First-principles data

crystal  space group  case  theory  average volume per atom [Å³ per atom]
AlGaInN₃  Cm, monoclinic  -0.8% biaxial strain in the (010) plane  PBEsol  12.1